With hybrid DFT (HSE06), we obtain for Co substituting for Fe in LiFeO3 (R-3) (1 in 8) a calculated widest band gap in the vicinity of the Fermi level of 2.073 eV, a calculated HOMO-LUMO gap of 2.073 eV, a total magnetic moment per cell of 1 Bohr magnetons and a largest atomic spin magnetic moment of 2.766 Bohr magnetons.